DFT results

r2SCAN+rVV10 run on Cl₂Cs₂F₂Pb (space group #139) finished: magnetic moment = 0.00 μB per atom
r2SCAN run on Fe₃Mn₂Rh₃ (space group #115) finished: magnetic moment = 2.40 μB per atom
r2SCAN run on Cu₄HgSn (space group #216) finished: magnetic moment = 0.00 μB per atom
r2SCAN run on MnSi2CN2 (space group P63mc) finished: magnetic moment = 0.00 μB per atom
r2SCAN run on Ta7Fe17Ga8 (space group I4mm) finished: magnetic moment = 0.07 μB per atom
r2SCAN+rVV10 run on TlNbI3Br2Cl (space group Cc) finished: magnetic moment = 0.00 μB per atom
r2SCAN+rVV10 run on ordered InI₀.₅Cl₀.₅ (space group #119) finished: magnetic moment = 0.00 μB per atom
r2SCAN+rVV10 run on AsAuCuP₃ (space group #2) finished: magnetic moment = 0.00 μB per atom
r2SCAN+rVV10 run on rock-salt InTe finished: magnetic moment = 0.00 μB per atom
r2SCAN+rVV10 run on In₂Te (space group #164) finished: magnetic moment = 0.00 μB per atom
r2SCAN0 run on HgO₅Si₂ (space group #60) finished: magnetic moment = 0.00 μB per atom
optB86b-vdW run on K₂N (space group #69) (remark: the magnetic order is undecided) finished: magnetic moment = 0.15 μB per atom
r2SCAN+U run on FeH₃Mn₇O₁₇ (space group #1) finished: magnetic moment = 0.00 μB per atom
r2SCAN run on C₆CaY₃ (space group #161) finished: magnetic moment = 0.00 μB per atom
r2SCAN run on C₇Nb₃Ta₁₀Ti (space group #156) finished: magnetic moment = 0.00 μB per atom
r2SCAN run on GeN₄Si₂ (space group #11) finished: magnetic moment = 0.00 μB per atom
r2SCAN+rVV10 run on PbSr₄Te₅ (space group #166) finished: magnetic moment = 0.00 μB per atom
r2SCANh run on Al₂As₄MgSi (space group #7) finished: magnetic moment = 0.00 μB per atom
r2SCAN+U run on BaCoO₈S₂ (space group #148) (remark: the magnetic order is undecided) finished: magnetic moment = 0.25 μB per atom
r2SCAN+rVV10 run on Rb5PdO2Te (space group P4/mmm) finished: magnetic moment = 0.00 μB per atom
r2SCAN+rVV10 run on Bi₆Li₂PbSn (space group #160) finished: magnetic moment = 0.00 μB per atom
r2SCAN+rVV10 run on K₃SbSe₃ (space group #198) finished: magnetic moment = 0.00 μB per atom
r2SCAN+rVV10 run on ordered MgTe₀.₅Se₀.₅ (space group #156) finished: magnetic moment = 0.00 μB per atom
r2SCAN run on LuIr2Be2 (space group I4/mmm) finished: magnetic moment = 0.00 μB per atom
PBEsol run on ordered AcMg₀.₅Cd₁.₅Al₂ (space group #115) finished: magnetic moment = 0.00 μB per atom
r2SCAN run on CsPaO3 (space group Pm-3m) finished: magnetic moment = 0.00 μB per atom
r2SCANh run on rhombohedral Nb₂O₆Pb (space group #160) finished: magnetic moment = 0.00 μB per atom
r2SCAN run on O₇Si₂Tl₂ (space group #12) finished: magnetic moment = 0.00 μB per atom
optB86b-vdW run on BaCs₂Ir (space group #63) finished: magnetic moment = 0.00 μB per atom
r2SCAN run on Mg₄Pt₆RhSi₆ (space group #229) finished: magnetic moment = 0.00 μB per atom
HSE06 run on Lu6WO12 (space group R-3) finished: magnetic moment = 0.00 μB per atom
r2SCAN run on B₄Be₃LiN (space group #187) finished: magnetic moment = 0.00 μB per atom